Task: estimate the HISS result for a-Ga2O3 with interstitial H (site-averaged) (remark: a learned potential made the glass; not checked against measurements).
Answer: Em,min for one proton hop to another O, q = +1 0.72 eV and Ea,min of the single hop from H on metal to hydroxyl, q = -1 1.59 eV

Task: estimate the HSE06 hybrid DFT result for amorphous indium zinc oxide (In:Zn = 1:2 in atomic ratio) with interstitial hydrogen (averaged over 6 sites, each with 2 Zn neighbours) (remark: a learned potential made the glass; not checked against measurements; in r2SCAN it would probably ionise first at some sites; a larger cell would probably lower r2SCAN's barrier at some sites).
Answer: minimum single-hop migration barrier of H among metal sites, q = -1 0.92 eV

Q: What does r2SCAN meta-GGA give for an O vacancy with two H inside, in amorphous InGaZnO (cation ratio In:Ga:Zn = 5:1:3) (site-averaged) (remark: a learned potential made the glass; not checked against measurements)?
A: The minimum single-hop migration barrier of H among metal sites, q = 0 is 0.76 eV.

Q: What does DD-PBE0 give for interstitial H in a-InGaZnO4 at a reduced density of 5.24 g/cm³ (site-averaged) (remark: a learned potential made the glass; not checked against measurements; in r2SCAN it would probably ionise first at some sites)?
A: The minimum single-hop migration barrier of H among metal sites, q = -1 is 0.74 eV.

Q: What does HISS give for hydrogen interstitial defect in amorphous In-Ga-Zn oxide of metal composition In:Ga:Zn = 1:1:4 (site-averaged) (remark: a learned potential made the glass; not checked against measurements; only 11 of 24 sites gave a value; in r2SCAN it would probably ionise first at some sites; a larger cell would probably lower r2SCAN's barrier at most sites)?
A: The Ea,min of the single hop from H on metal to hydroxyl, q = -1 is 1.35 eV.

Task: estimate the DD-PBE0 result for hydrogen interstitial defect in amorphous In-Ga-Zn oxide of metal composition In:Ga:Zn = 4:2:3 (site-averaged) (remark: a learned potential made the glass; not checked against measurements; only 10 of 24 sites gave a value; a larger cell would probably lower r2SCAN's barrier at most sites).
Answer: Ea,min of the single hop from H on metal to hydroxyl, q = -1 1.20 eV

Task: estimate the DD-PBE0 result for one H sitting in an O vacancy of amorphous In-Zn oxide having In:Zn = 1:3 (site-averaged) (remark: a learned potential made the glass; not checked against measurements; in r2SCAN it would probably ionise first at some sites).
Answer: Ea,min of the single hop from H on metal to hydroxyl, q = +1 1.25 eV

Task: estimate the HSE06 (relaxed in HSE06) result for amorphous indium zinc oxide (In:Zn = 1:1 in atomic ratio) with interstitial hydrogen (site-averaged) (remark: a learned potential made the glass; not checked against measurements; only 6 of 28 sites gave a value; in r2SCAN it would probably ionise first at some sites; a larger cell would probably lower r2SCAN's barrier at most sites).
Answer: Ea,min of the single hop from H on metal to hydroxyl, q = -1 0.89 eV

Task: estimate the HSE06 hybrid DFT result for amorphous gallium zinc oxide (Ga:Zn = 5:1 in atomic ratio) with interstitial hydrogen (averaged over 9 sites, each with 2 Ga neighbours) (remark: a learned potential made the glass; not checked against measurements).
Answer: minimum single-hop migration barrier of H among metal sites, q = -1 0.67 eV

Task: estimate the r2SCAN meta-GGA result for two H trapped at one O vacancy in amorphous In–Ga–O with an In:Ga cation ratio of 2:1 (site-averaged) (remark: a learned potential made the glass; not checked against measurements; only 4 of 8 sites gave a value; in r2SCAN it would probably ionise first at some sites).
Answer: lowest single-step barrier from two metal-bound H atoms to one metal-bound H and a hydroxyl in charge state 0 1.32 eV

Q: What does r2SCAN meta-GGA give for the molecular H2 interstitial defect in amorphous GaZnO (Ga/Zn = 1/1) (average over sites adjacent to voids) (remark: a learned potential made the glass; not checked against measurements)?
A: The lowest elementary-step barrier from H2 to a metal-bound hydrogen atom and a hydroxyl group in the 0 charge state is 0.63 eV and the lowest single-jump migration energy Em of H2 (charge 0) is 0.76 eV.

Task: estimate the HSE06 (relaxed in HSE06) result for two H trapped at one O vacancy in amorphous In–Ga–O with an In:Ga cation ratio of 3:1 (site-averaged) (remark: a learned potential made the glass; not checked against measurements; only 4 of 8 sites gave a value; a larger cell would probably lower r2SCAN's barrier at most sites).
Answer: min. single-hop barrier (2 metal-bound H → H2, charge 0) 1.24 eV